Relaxed structures from a DFT study of interstitial H near the interface of SiO2 on Si(001) (model 2)

They can include metastable forms and reference structures, such as a clean host or a free molecule. Learned potentials proposed many of the starting structures, and made any amorphous part.

A periodic cell (H7O84Si167, charge -1), relaxed in r2SCAN:
258
Lattice="12.1738 0 0 0 12.1738 0 0.0833 -0.0539 29.9199" pbc="T T T"
H 12.1 8.177 0.057
Si 9.058 6.959 0.237
Si 7.018 10.753 0.542
Si 4.078 5.243 0.685
O 7.837 7.946 0.668
Si 0.928 0.411 0.817
O 8.581 5.589 0.953
H 3.517 1.228 1.12
Si 10.044 3.013 1.092
O 3.826 6.795 1.063
Si 11.154 7.76 1.107
O 2.035 11.423 1.145
Si 4.901 1.759 1.23
Si 0.006 4.101 1.228
Si 10.901 11.646 1.257
Si 7.301 8.851 1.949
O 2.971 9.101 1.886
Si 6.136 0.053 2.219
Si 8.719 4.589 2.245
Si 1.121 2.336 2.298
Si 4.72 3.756 2.382
Si 3.521 7.651 2.421
Si 9.909 1.152 2.48
Si 12.042 6.07 2.474
Si 10.983 9.662 2.471
Si 2.502 10.565 2.459
Si 6.724 4.269 3.543
Si 5.573 7.999 3.506
Si 7.92 0.66 3.639
Si 9.021 9.191 3.625
Si 4.342 11.493 3.62
Si 2.941 3 3.689
Si 1.783 6.676 3.713
Si 10.261 5.456 3.83
Si 0.627 10.224 3.833
Si 11.635 1.811 3.875
Si 6.117 6.125 4.899
Si 3.666 1.158 4.982
Si 7.296 2.473 4.997
Si 9.627 7.35 5.048
Si 4.928 9.71 5.02
Si 8.483 10.994 5.022
Si 2.378 4.836 5.056
Si 0.039 12.106 5.132
Si 10.962 3.652 5.162
Si 1.21 8.431 5.174
Si 4.278 5.477 6.309
Si 1.883 0.559 6.424
Si 5.475 1.823 6.357
Si 9.102 3.03 6.428
Si 7.844 6.7 6.405
Si 11.49 7.885 6.436
Si 3.093 9.09 6.408
Si 6.695 10.357 6.406
Si 10.329 11.535 6.406
Si 0.606 4.267 6.491
Si 6.083 0.004 7.745
Si 4.869 3.658 7.716
Si 3.67 7.267 7.749
Si 9.734 1.189 7.762
Si 1.242 2.396 7.775
Si 8.491 4.87 7.765
Si 12.133 6.087 7.82
Si 7.273 8.528 7.768
Si 10.929 9.724 7.787
Si 2.471 10.914 7.779
Si 7.918 0.575 9.105
Si 11.578 1.774 9.122
Si 3.058 3.036 9.119
Si 6.675 4.247 9.12
Si 1.823 6.71 9.126
Si 5.459 7.916 9.13
Si 9.102 9.107 9.129
Si 0.613 10.324 9.122
Si 4.277 11.563 9.128
Si 10.31 5.455 9.155
Si 7.283 2.384 10.448
Si 3.658 1.201 10.494
Si 10.942 3.598 10.466
Si 2.432 4.871 10.463
Si 6.098 6.102 10.471
Si 9.724 7.306 10.498
Si 1.215 8.525 10.517
Si 4.852 9.744 10.497
Si 8.517 10.935 10.486
Si 12.191 12.13 10.512
Si 9.102 2.963 11.797
Si 0.596 4.245 11.802
Si 4.273 5.488 11.806
Si 6.68 10.367 11.835
Si 1.851 0.568 11.882
Si 5.49 1.78 11.851
Si 7.908 6.719 11.857
Si 11.542 7.917 11.87
Si 3.031 9.167 11.884
Si 10.355 11.491 11.86
Si 4.925 3.659 13.132
Si 8.516 4.819 13.105
Si 9.691 1.133 13.172
Si 1.242 2.44 13.156
Si 12.124 6.055 13.166
Si 3.662 7.308 13.166
Si 7.335 8.599 13.204
Si 10.981 9.714 13.317
Si 2.426 10.941 13.349
Si 6.013 12.117 13.265
Si 11.556 1.77 14.424
Si 1.803 6.68 14.445
Si 3.133 3.028 14.456
Si 6.743 4.258 14.518
Si 10.279 5.395 14.504
Si 5.507 7.953 14.503
Si 7.863 0.514 14.573
Si 9.12 9.165 14.678
Si 0.598 10.347 14.759
Si 4.248 11.509 14.769
Si 2.56 4.888 15.734
Si 7.379 2.422 15.841
Si 10.981 3.548 15.813
Si 6.352 6.2 15.803
Si 9.389 7.129 15.851
Si 12.174 0.153 15.992
Si 3.602 1.291 15.961
Si 1.161 8.361 15.973
Si 4.853 9.56 16.116
Si 8.495 10.988 16.133
O 7.859 6.664 16.427
Si 0.676 4.265 17.028
Si 4.238 6.026 17.02
Si 1.563 1.516 17.115
Si 11.488 7.262 17.071
Si 10.116 0.266 17.212
Si 5.521 1.975 17.164
Si 9.33 2.571 17.177
O 12.07 5.782 17.253
Si 3.208 8.207 17.297
Si 6.757 9.972 17.518
O 5.345 3.331 18.05
O 5.976 0.849 18.241
H 1.81 0.873 18.438
O 9.104 3.331 18.648
O 11.394 7.865 18.583
Si 4.379 4.437 18.716
O 2.991 8.481 18.915
Si 5.985 11.604 18.991
O 10.061 10.086 19.056
O 3.007 3.698 19.161
Si 1.431 4.142 19.186
Si 7.344 8.456 19.338
Si 10.514 11.615 19.347
O 8.87 7.839 19.4
O 6.276 7.232 19.523
Si 10.313 8.572 19.522
O 4.498 11.334 19.594
H 1.361 5.447 19.896
O 12.063 11.694 19.857
O 0.627 3.05 20.079
O 5.094 4.952 20.076
Si 8.909 3.165 20.248
O 6.998 11.699 20.259
O 7.898 1.945 20.545
Si 2.953 8.29 20.523
H 7.197 9.284 20.555
O 9.606 12.126 20.599
Si 5.457 6.406 20.661
O 2.326 -0.001 20.826
O 10.327 2.804 20.929
Si 8.108 0.411 21.01
O 8.289 4.471 20.996
O 4.089 7.22 21.009
O 1.463 7.882 21.01
O 10.993 8.628 20.983
Si 3.652 11.245 20.962
O 3.271 9.703 21.23
Si 0.748 12.084 21.176
Si 11.879 2.729 21.341
O 0.147 1.258 21.842
O 11.707 6.33 21.848
Si 12.2 7.871 21.75
O 6.399 6.062 21.949
O 4.563 11.714 22.212
Si 7.377 4.808 22.305
O 0.645 10.914 22.27
H 7.957 0.266 22.461
O 12.105 3.776 22.541
O 6.57 3.463 22.75
Si 11.972 5.29 23.044
O 0.091 8.593 23.215
O 8.284 5.217 23.593
Si 12.216 10.181 23.554
Si 4.607 0.009 23.748
O 4.993 1.573 23.742
O 1.172 5.767 23.728
O 10.711 10.743 23.786
Si 6.13 2.654 24.081
O 10.822 5.43 24.159
O 3.15 11.927 24.413
O 5.708 11.389 24.616
Si 9.435 4.817 24.661
O 7.372 1.876 24.791
O 9.603 3.202 24.757
O 8.208 10.66 24.777
O 0.965 10.494 24.86
O 3.264 5.217 25.019
O 5.645 6.34 24.978
O 6.343 8.874 24.969
Si 9.734 11.106 25.019
O 5.503 3.725 25.111
O 9.689 0.551 25.224
Si 1.679 5.398 25.2
Si 6.73 10.397 25.349
Si 8.864 1.933 25.431
Si 4.767 5.089 25.514
Si 2.386 10.984 25.473
O 1.003 3.974 25.623
Si 6.05 7.602 25.903
O 3.311 9.714 25.868
O 9.155 5.452 26.122
O 1.304 6.618 26.205
O 10.307 10.19 26.222
O 2.915 2.44 26.614
O 0.451 1.553 26.819
Si 1.379 2.907 26.788
O 7.356 7.258 26.789
O 4.831 7.906 26.92
O 2.147 11.752 26.875
O 8.761 2.23 27.017
O 6.668 10.55 26.98
O 4.733 5.161 27.131
H 3.631 2.672 27.216
Si 8.256 6.03 27.326
Si 3.718 9.008 27.276
O 12.008 8.497 27.489
Si 1.09 7.434 27.589
Si 11.123 9.874 27.568
Si 0.904 0.226 27.669
O 7.296 4.814 27.821
O 2.412 8.318 27.931
O 12.009 11.204 27.856
O 5.413 2.92 28.101
O 1.106 3.693 28.159
Si 5.756 4.511 28.183
O 5.491 0.298 28.268
O 4.412 10.059 28.309
Si 5.827 10.872 28.357
O 9.278 0.155 28.493
Si 8.867 1.723 28.531
O 9.155 6.595 28.552
O 0.918 6.285 28.737
O 9.997 9.787 28.756
Si 5.852 1.673 29.054
O 1.275 0.739 29.165
O 7.448 1.819 29.294
Si 1.291 4.79 29.308
O 9.865 2.653 29.398
O 5.468 5.131 29.636
Si 9.385 11.095 29.582
O 2.865 4.709 29.753

A periodic cell (H7O84Si167, net moment 1 μB), relaxed in r2SCAN:
258
Lattice="12.1738 0 0 0 12.1738 0 0.0833 -0.0539 29.9199" pbc="T T T"
H 12.113 8.188 0.062
Si 9.064 6.962 0.226
Si 7.02 10.757 0.54
Si 4.092 5.252 0.681
O 7.844 7.947 0.668
Si 0.93 0.413 0.817
O 8.593 5.589 0.943
H 3.521 1.236 1.118
Si 10.052 3.016 1.091
O 3.841 6.803 1.065
Si 11.16 7.764 1.103
O 2.037 11.428 1.149
Si 4.906 1.766 1.226
Si 0.014 4.105 1.227
Si 10.903 11.649 1.257
Si 7.306 8.854 1.944
O 2.974 9.105 1.892
Si 6.139 0.058 2.216
Si 8.725 4.595 2.238
Si 1.125 2.339 2.299
Si 4.726 3.762 2.379
Si 3.528 7.656 2.422
Si 9.912 1.155 2.48
Si 12.047 6.074 2.472
Si 10.986 9.665 2.472
Si 2.504 10.57 2.461
Si 6.729 4.276 3.539
Si 5.579 8.005 3.508
Si 7.922 0.664 3.637
Si 9.023 9.194 3.624
Si 4.346 11.499 3.619
Si 2.946 3.006 3.685
Si 1.787 6.68 3.713
Si 10.265 5.461 3.827
Si 0.628 10.228 3.835
Si 11.638 1.815 3.874
Si 6.122 6.13 4.899
Si 3.668 1.165 4.98
Si 7.299 2.479 4.992
Si 9.63 7.354 5.048
Si 4.93 9.716 5.021
Si 8.483 10.997 5.022
Si 2.384 4.84 5.055
Si 0.038 12.111 5.133
Si 10.964 3.657 5.16
Si 1.214 8.434 5.175
Si 4.285 5.481 6.31
Si 1.884 0.565 6.421
Si 5.478 1.831 6.353
Si 9.103 3.034 6.424
Si 7.848 6.705 6.407
Si 11.493 7.888 6.437
Si 3.097 9.094 6.41
Si 6.696 10.361 6.41
Si 10.326 11.542 6.408
Si 0.61 4.271 6.488
Si 6.085 0.014 7.742
Si 4.875 3.661 7.718
Si 9.729 1.197 7.765
Si 1.243 2.401 7.773
Si 8.492 4.871 7.763
Si 12.135 6.089 7.82
Si 3.675 7.269 7.751
Si 7.272 8.53 7.773
Si 10.93 9.729 7.784
Si 2.472 10.921 7.777
Si 7.91 0.589 9.113
Si 11.577 1.78 9.118
Si 3.06 3.042 9.117
Si 6.682 4.248 9.127
Si 1.827 6.711 9.125
Si 5.461 7.91 9.139
Si 9.103 9.118 9.128
Si 0.613 10.331 9.118
Si 4.28 11.574 9.122
Si 10.311 5.454 9.152
Si 3.663 1.211 10.493
Si 7.28 2.393 10.473
Si 10.939 3.597 10.469
Si 2.434 4.872 10.466
Si 6.098 6.09 10.487
Si 9.716 7.305 10.485
Si 1.216 8.53 10.508
Si 4.856 9.754 10.485
Si 8.522 10.95 10.485
Si 12.192 12.138 10.509
Si 9.113 2.961 11.819
Si 0.594 4.246 11.8
Si 4.268 5.476 11.825
Si 11.534 7.914 11.845
Si 6.684 10.371 11.822
Si 1.856 0.576 11.873
Si 5.474 1.798 11.875
Si 7.913 6.718 11.863
Si 3.036 9.181 11.867
Si 10.36 11.509 11.864
Si 8.515 4.817 13.119
Si 12.115 6.059 13.149
Si 3.676 7.327 13.145
Si 9.714 1.14 13.214
Si 1.245 2.441 13.155
Si 4.891 3.656 13.198
Si 7.328 8.604 13.195
Si 10.961 9.704 13.285
Si 2.432 10.954 13.335
Si 6.035 12.123 13.252
Si 1.799 6.717 14.392
Si 11.595 1.801 14.469
Si 3.065 3.044 14.533
Si 6.739 4.267 14.538
Si 10.284 5.406 14.514
Si 5.506 7.963 14.502
Si 7.87 0.515 14.588
Si 9.107 9.177 14.661
Si 0.585 10.326 14.703
Si 4.273 11.499 14.741
Si 2.526 4.978 15.747
Si 7.404 2.434 15.846
Si 6.347 6.214 15.808
Si 9.375 7.149 15.834
Si 11 3.576 15.859
Si 1.17 8.374 15.936
Si 12.1 0.079 15.968
Si 3.677 1.276 15.97
Si 4.856 9.572 16.115
Si 8.473 10.976 16.145
O 7.855 6.681 16.427
Si 4.234 6.046 17.039
Si 11.443 7.415 17.048
Si 0.595 4.555 17.062
Si 1.813 0.637 17.214
Si 5.582 1.981 17.204
Si 9.34 2.574 17.209
Si 10.086 0.239 17.253
Si 3.204 8.233 17.291
O 12.001 5.957 17.497
Si 6.745 9.962 17.541
O 5.38 3.345 18.07
H 2.171 11.668 18.098
O 6.043 0.853 18.268
O 11.337 8.251 18.435
O 9.106 3.333 18.672
Si 4.352 4.415 18.707
O 2.982 8.529 18.898
O 2.987 3.59 19.041
Si 6.024 11.608 19.029
Si 1.423 4.05 19.161
O 8.865 7.809 19.35
Si 7.323 8.398 19.326
O 9.813 10.18 19.295
Si 10.457 11.66 19.429
O 6.271 7.155 19.496
Si 10.242 8.654 19.531
O 4.525 11.38 19.617
H 1.387 5.329 19.919
O 12.032 11.667 19.863
O 0.572 2.935 19.973
O 4.969 4.944 20.106
Si 8.888 3.208 20.277
O 7.058 11.703 20.279
Si 2.944 8.328 20.507
O 7.855 2.005 20.575
H 7.164 9.212 20.552
O 9.636 0.139 20.666
Si 5.417 6.391 20.66
O 2.305 0.018 20.79
O 10.311 2.888 20.973
O 8.255 4.52 20.995
O 4.083 7.263 20.985
O 1.455 7.898 20.97
O 10.982 8.581 20.952
Si 3.643 11.28 20.966
Si 8.099 0.481 21.058
O 3.257 9.737 21.216
Si 0.733 12.075 21.177
Si 11.873 2.719 21.313
Si 12.201 7.861 21.73
O 0.115 1.247 21.828
O 11.739 6.314 21.818
O 6.346 6.053 21.952
O 4.538 11.753 22.218
Si 7.352 4.823 22.323
O 0.656 10.912 22.273
H 7.922 0.325 22.503
O 12.229 3.785 22.459
O 6.57 3.465 22.767
Si 12.007 5.274 23.015
O 0.084 8.59 23.189
O 8.266 5.243 23.598
Si 12.217 10.173 23.555
O 1.174 5.782 23.735
Si 4.595 0.026 23.764
O 4.974 1.59 23.761
O 10.713 10.74 23.781
Si 6.122 2.66 24.102
O 10.822 5.371 24.091
O 3.14 11.926 24.421
Si 9.431 4.811 24.644
O 5.708 11.399 24.606
O 9.574 3.195 24.734
O 7.355 1.865 24.808
O 8.208 10.66 24.769
O 0.968 10.473 24.858
O 3.258 5.213 25.028
O 5.629 6.354 24.974
O 6.335 8.884 24.96
Si 9.733 11.104 25.017
O 5.508 3.741 25.126
O 9.685 0.549 25.216
Si 1.675 5.404 25.209
Si 6.728 10.404 25.343
Si 8.854 1.927 25.432
Si 4.763 5.101 25.523
Si 2.383 10.976 25.481
O 0.992 3.98 25.622
Si 6.054 7.611 25.897
O 3.316 9.713 25.873
O 9.185 5.458 26.106
O 1.302 6.624 26.21
O 10.31 10.189 26.218
O 2.914 2.446 26.598
O 0.45 1.558 26.822
Si 1.379 2.911 26.786
O 7.376 7.261 26.758
O 4.851 7.918 26.932
O 2.137 11.747 26.877
O 8.773 2.234 27.015
O 6.666 10.559 26.974
O 4.735 5.178 27.139
H 3.629 2.671 27.204
Si 8.272 6.035 27.306
Si 3.727 9.011 27.283
O 12.015 8.506 27.494
Si 1.094 7.441 27.596
Si 11.123 9.877 27.569
Si 0.899 0.231 27.672
O 7.305 4.823 27.8
O 2.422 8.317 27.936
O 11.998 11.213 27.859
O 5.423 2.931 28.097
O 1.123 3.699 28.158
Si 5.768 4.521 28.179
O 5.498 0.308 28.267
O 4.413 10.07 28.313
Si 5.829 10.882 28.353
O 9.279 0.157 28.493
Si 8.874 1.727 28.531
O 9.16 6.602 28.54
O 0.921 6.291 28.743
O 9.994 9.789 28.755
Si 5.86 1.684 29.05
O 1.275 0.742 29.167
O 7.455 1.829 29.294
Si 1.302 4.796 29.308
O 9.875 2.654 29.398
O 5.485 5.136 29.637
Si 9.386 11.097 29.581
O 2.876 4.719 29.755

A periodic cell (H7O84Si167, charge -1), relaxed in r2SCAN:
258
Lattice="12.1738 0 0 0 12.1738 0 0.0833 -0.0539 29.9199" pbc="T T T"
H 12.107 8.188 0.056
Si 9.058 6.961 0.223
Si 7.02 10.758 0.543
Si 4.08 5.253 0.674
O 7.841 7.951 0.66
Si 0.927 0.417 0.817
O 8.585 5.594 0.949
H 3.526 1.236 1.114
Si 10.045 3.016 1.092
O 3.839 6.806 1.057
Si 11.155 7.764 1.098
O 2.037 11.43 1.142
Si 4.91 1.767 1.222
Si 0.006 4.104 1.228
Si 10.901 11.651 1.253
Si 7.306 8.853 1.943
O 2.976 9.107 1.884
Si 6.141 0.06 2.216
Si 8.722 4.595 2.241
Si 1.124 2.342 2.297
Si 4.725 3.765 2.372
Si 3.527 7.657 2.417
Si 9.912 1.155 2.479
Si 12.044 6.075 2.469
Si 10.985 9.665 2.466
Si 2.505 10.572 2.455
Si 6.728 4.276 3.538
Si 5.579 8.004 3.503
Si 7.924 0.665 3.637
Si 9.024 9.193 3.621
Si 4.346 11.501 3.615
Si 2.948 3.007 3.681
Si 1.788 6.68 3.707
Si 10.265 5.461 3.826
Si 0.629 10.228 3.828
Si 11.639 1.816 3.873
Si 6.122 6.13 4.896
Si 3.671 1.167 4.976
Si 7.302 2.48 4.991
Si 9.631 7.353 5.045
Si 4.932 9.717 5.014
Si 8.486 10.996 5.018
Si 2.385 4.841 5.051
Si 0.042 12.111 5.129
Si 10.967 3.657 5.16
Si 1.214 8.435 5.168
Si 5.482 1.83 6.35
Si 4.285 5.48 6.307
Si 1.89 0.565 6.417
Si 9.107 3.035 6.426
Si 7.849 6.704 6.404
Si 11.496 7.888 6.432
Si 3.098 9.095 6.401
Si 6.698 10.36 6.403
Si 10.33 11.541 6.403
Si 0.613 4.271 6.487
Si 6.092 0.012 7.737
Si 4.879 3.66 7.715
Si 3.675 7.272 7.743
Si 9.735 1.194 7.761
Si 1.249 2.399 7.772
Si 8.497 4.874 7.764
Si 12.139 6.09 7.817
Si 7.274 8.531 7.766
Si 10.935 9.729 7.778
Si 2.481 10.921 7.772
Si 7.918 0.582 9.108
Si 11.583 1.776 9.117
Si 3.067 3.037 9.116
Si 6.686 4.248 9.124
Si 1.831 6.713 9.12
Si 5.46 7.915 9.129
Si 9.106 9.116 9.118
Si 0.621 10.332 9.111
Si 4.291 11.571 9.119
Si 10.317 5.458 9.153
Si 3.67 1.202 10.492
Si 7.287 2.387 10.464
Si 10.945 3.596 10.463
Si 2.441 4.873 10.456
Si 6.095 6.098 10.472
Si 9.724 7.315 10.486
Si 1.226 8.536 10.503
Si 4.869 9.754 10.487
Si 8.53 10.942 10.482
Si 12.199 12.132 10.508
Si 9.118 2.953 11.81
Si 0.603 4.244 11.788
Si 4.273 5.48 11.815
Si 7.908 6.725 11.846
Si 11.545 7.937 11.845
Si 6.701 10.362 11.83
Si 1.863 0.564 11.874
Si 5.486 1.789 11.868
Si 3.044 9.186 11.865
Si 10.366 11.497 11.862
Si 1.257 2.437 13.142
Si 8.495 4.818 13.084
Si 12.121 6.069 13.12
Si 3.683 7.333 13.139
Si 9.722 1.127 13.204
Si 4.896 3.654 13.176
Si 7.352 8.597 13.211
Si 10.986 9.718 13.316
Si 2.436 10.944 13.35
Si 6.045 12.115 13.252
Si 11.607 1.781 14.445
Si 10.271 5.413 14.448
Si 1.799 6.723 14.374
Si 3.085 3.035 14.513
Si 6.74 4.253 14.523
Si 5.519 7.954 14.503
Si 7.883 0.5 14.586
Si 9.138 9.16 14.693
Si 4.281 11.507 14.74
Si 0.599 10.352 14.765
Si 2.521 4.975 15.704
Si 7.418 2.424 15.835
Si 10.991 3.598 15.755
Si 6.345 6.192 15.806
Si 9.4 7.101 15.85
Si 12.19 0.152 16.026
Si 3.684 1.273 15.964
Si 1.156 8.343 15.956
Si 4.861 9.571 16.104
Si 8.518 10.979 16.157
O 7.866 6.648 16.416
Si 0.608 4.445 16.989
Si 4.218 6.019 17.015
Si 11.48 7.276 17.11
Si 5.585 1.991 17.187
Si 9.373 2.608 17.153
Si 10.134 0.287 17.254
Si 3.212 8.21 17.269
Si 1.829 0.937 17.356
Si 6.757 9.957 17.526
O 12.103 5.845 17.581
O 5.383 3.365 18.033
H 2.184 11.896 18.149
O 6.015 0.857 18.268
O 11.31 8.089 18.5
H 11.971 2.189 18.598
Si 1.227 2.929 18.623
O 9.076 3.426 18.57
Si 4.212 4.329 18.641
O 2.883 3.468 18.794
O 2.995 8.523 18.875
Si 6.058 11.609 19.017
O 9.889 10.166 19.188
Si 7.249 8.36 19.322
O 6.242 7.069 19.448
O 8.812 7.843 19.415
Si 10.523 11.648 19.403
Si 10.223 8.639 19.536
O 4.584 11.325 19.643
O 12.093 11.589 19.857
O 4.795 4.892 20.058
Si 8.979 3.244 20.178
O 0.907 3.414 20.205
O 7.121 11.719 20.245
O 7.996 2 20.491
Si 2.933 8.306 20.479
H 6.992 9.162 20.544
Si 5.348 6.307 20.594
O 9.71 0.066 20.682
O 2.361 0.013 20.78
O 10.45 2.967 20.757
O 1.434 7.878 20.918
Si 8.181 0.487 21.014
O 8.31 4.505 20.968
O 4.071 7.247 20.966
O 10.957 8.613 20.968
Si 3.67 11.242 20.965
Si 0.777 12.117 21.136
Si 11.99 2.873 21.24
O 3.23 9.712 21.209
O 0.195 1.35 21.648
Si 12.194 7.876 21.706
O 11.718 6.336 21.832
O 6.296 5.945 21.874
O 4.556 11.684 22.241
Si 7.359 4.774 22.262
O 0.673 11.046 22.326
H 7.964 0.376 22.461
O 12.063 3.776 22.58
O 6.617 3.392 22.714
Si 11.95 5.302 23.041
O 0.135 8.644 23.144
Si 12.23 10.216 23.54
O 8.23 5.233 23.562
O 4.986 1.567 23.742
O 1.137 5.794 23.744
Si 4.598 0.005 23.768
O 10.709 10.735 23.778
Si 6.135 2.64 24.064
O 10.773 5.471 24.129
O 3.14 11.932 24.43
Si 9.393 4.838 24.624
O 5.699 11.399 24.647
O 9.564 3.222 24.721
O 7.354 1.866 24.817
O 8.206 10.671 24.778
O 0.955 10.488 24.874
O 3.25 5.216 24.998
O 5.625 6.362 24.962
O 6.338 8.885 24.979
Si 9.734 11.117 25.009
O 5.508 3.749 25.052
O 9.692 0.563 25.201
Si 1.668 5.409 25.199
Si 8.862 1.944 25.417
Si 6.732 10.404 25.361
Si 4.759 5.097 25.48
Si 2.375 10.986 25.485
O 0.988 3.99 25.631
Si 6.032 7.61 25.904
O 3.3 9.717 25.881
O 9.12 5.464 26.092
O 1.317 6.629 26.214
O 10.305 10.209 26.221
O 2.907 2.449 26.598
O 0.444 1.56 26.821
Si 1.372 2.914 26.785
O 7.331 7.258 26.798
O 4.815 7.905 26.924
O 2.14 11.756 26.886
O 8.796 2.243 27.005
O 6.68 10.549 26.994
O 4.731 5.153 27.1
H 3.623 2.671 27.202
Si 8.24 6.029 27.314
Si 3.71 9.011 27.287
O 12.003 8.506 27.487
Si 1.086 7.444 27.594
Si 11.119 9.883 27.564
Si 0.896 0.235 27.673
O 7.29 4.805 27.811
O 12.001 11.213 27.865
O 2.404 8.328 27.951
O 5.4 2.918 28.086
O 1.112 3.692 28.163
Si 5.747 4.509 28.161
O 5.49 0.297 28.269
O 4.414 10.059 28.316
Si 5.828 10.873 28.362
O 9.277 0.162 28.489
Si 8.875 1.732 28.519
O 9.147 6.59 28.539
O 0.904 6.289 28.737
O 9.991 9.792 28.753
Si 5.853 1.678 29.041
O 1.27 0.751 29.168
O 7.449 1.834 29.268
Si 1.285 4.796 29.306
O 9.868 2.656 29.399
O 5.457 5.135 29.611
Si 9.384 11.101 29.577
O 2.856 4.724 29.758
